Calculated properties

Compound  Case  Theory  Remark  Result
gas-phase dissociation Hf(SiCl3)(NMe2)3 → Hf(NMe2)3 + SiCl3  -  B2GP-PLYP-D3(BJ)//ωB97X-D3(BJ)  not checked against measurements  bond dissociation energy at 0 K 3.69 eV
(0001)-oriented β-Si3N4 with 6.0 NH2 and 6.0 NH surface species per nm²  band of the Mo-N stretch of N bonded to Mo and Si (mixed with the Si-N stretch of N bonded to Mo and Si; twist of NH2 bonded to two Si; one mode per cell) at the reacting site before the step N-MoF5* + N2H4 → N-MoF4(NHNH2)* + HF (earlier: MoF6 binds at N-H and loses F as HF; one surface proton had also moved), supercell cross-section 1.5 nm²  r²SCAN+rVV10  not checked against measurements  infrared intensity (per cell, field normal to the surface) 210 km/mol
GaN  iron atom occupying a gallium lattice site paired with a phosphorus atom occupying a nitrogen lattice site, charge +1, spin 2, about C3v symmetry, nucleus: Ga with 4 N at 1.92 to 1.98 Å, 2.91 Å from the atom with the most spin, mean of 3 alike  PBEsol on HSE06 geometries  may be spin-contaminated; the isotropic part lacks core polarization  isotropic ⁶⁹Ga hyperfine coupling a 7.45 MHz; axial ⁶⁹Ga hyperfine coupling b (A∥ = a + 2b) 1.09 MHz
gaseous AlMe3(thf)  name: trimethyl(tetrahydrofuran)aluminium  G0W0@ωB97X-D3(BJ)//ωB97X-D3(BJ)  not checked against measurements  binding energy of occupied level 14 (counted from the highest, with levels of like energy grouped) 18.1 eV; binding energy of occupied level 15 (counted from the highest, with levels of like energy grouped) 20.7 eV; binding energy of occupied level 16 (counted from the highest, with levels of like energy grouped) 21.0 eV; binding energy of occupied level 17 (counted from the highest, with levels of like energy grouped) 24.8 eV; binding energy of occupied level 18 (counted from the highest, with levels of like energy grouped) 26.0 eV; binding energy of occupied level 19 (counted from the highest, with levels of like energy grouped) 33.2 eV
bare Mo(110) slab  Cl atom (in Cl3OW; bonded to W, and to 3 Mo of the surface) of reacted WOCl4 (split into Cl3OW (on Mo) and Cl (on Mo)), areal coverage of 0.89 per square nanometer  r²SCAN ΔSCF on r²SCAN+rVV10 geometries  not checked against measurements; other products may be lower  core-level Cl 2p3/2 binding-energy shift (relative to Cl bonded to W in gaseous WOCl4, after adding the adsorbate-free surface's work function) -1.76 eV; initial-state part of the Cl 2p3/2 shift (relative to Cl bonded to W in gaseous WOCl4, after adding the adsorbate-free surface's work function) 0.84 eV; final-state (screening) part of the Cl 2p3/2 shift (relative to Cl bonded to W in gaseous WOCl4, after adding the adsorbate-free surface's work function) -2.60 eV
bare InAs(110)  O atom (in ClMoO2; bonded to Mo, and to In of the surface; one of 2 alike) of the adsorbed product of the step MoO2Cl2 → MoO2Cl* + Cl*, coverage 0.64 per nm²  r²SCAN+rVV10  the product may have lower forms  bond length O-Mo 1.72 Å; bond length O-In (to the surface) 2.42 Å; height above the adsorbate-free surface's top heavy atom 0.8 Å
Si–N bond cleavage by aqueous OH⁻ in the silicon nitride cluster model SiF3-NHSi(NH2)3  microsolvated by 3 extra waters, 1 mol/L etchant, associative route  ωB97M-V/C-PCM//B3LYP-D4  this method missed its lab check; the change with temperature is unreliable; ωB97M-V's Si-N barriers are far below those from measured etch rates  log10 of the Eyring rate per bond in s⁻¹ (80 °C, 1 mol/L of etchant) 3.6
zb-ZnS(110) with one H2S per outermost Zn, 1/3 dissociated into SH + H  Al atom (in C2H6Al; bonded to 2 C, and to 2 S of the surface) of the adsorbed product of the step S-H* + AlMe3 → S-AlMe2* + CH4, areal coverage of 0.82 per square nanometer  HSE06 ΔSCF on r²SCAN+rVV10 geometries  not checked against measurements; the surface is metastable, as it has a lower form; the product may have lower forms  core-level Al 2p3/2 binding-energy shift (relative to Al bonded to 3 C in gaseous AlMe3) -1.42 eV
eighth transition state in the aqueous cleavage of the Si-N bond of Si(NH2)2-NH in the ring Si(NH2)2NH(SiH2NH)3 (a cluster model of silicon nitride) by water (helped by H3PO4)  3 further explicit waters, etchant at 1 mol/L, associative path; at this point: Si-N breaks  ωB97M-V/SMD//B3LYP-D4  -  Si-N Wiberg bond order (bond to the leaving group) 0.18; intrinsic atomic orbital charge on the central Si 1.77 e; intrinsic atomic orbital charge on the leaving N -0.99 e
single Fe atom adsorbed on clean NiAl(110)  -  r²SCAN+rVV10  -  distance to the nearest Ni atom (at the easiest hop's saddle) 2.21 Å; height above the clean surface's outermost atom (at the easiest hop's saddle) 1.73 Å; Bader charge (at the easiest hop's saddle) -0.06 e; magnitude of its Hirshfeld spin moment (at the easiest hop's saddle) 3.27 μB
vitreous LaAlO3  one Kr atom, at one cell's bottleneck, in a ring of 5 Al and 5 O atoms, centred 1.62 Å from the nearest atom of the undisturbed glass, closest contact Kr to O 2.56 Å  r²SCAN+rVV10  not checked against measurements; a learned potential made the glass; bonds of the glass change; a lower path may be missing; the energy may include a settling of the glass  barrier to diffusion (highest point of the easiest path through the glass, relative to the lowest site) 3.58 eV
InP  beryllium atom occupying an indium lattice site paired with a magnesium atom occupying an indium lattice site, charge 0, Cs symmetry, local vibrational mode: the 4th highest of 11 found about its light atoms, mainly a stretch of P-Mg  r2SCAN meta-GGA  the defect has a further local mode, which wasn't calculated; further local modes may be missing  isotope shift of the harmonic wavenumber (²⁶Mg in place of ²⁴Mg at the defect's Mg) -6.4 cm-1